With MACE-MPA-0 (machine-learned potential), we obtain for Ir5V3 [Amm2, No. 38] (remark: without LO-TO splitting) a top zone-centre optical mode of 217 cm-1.
With GGA-PBEsol, we obtain for SrAs2SeS3 [P1] (remark: doubtful: it relaxed to a cell whose proportions differ from the given one's by over 8%) a static ε_r of 20.2.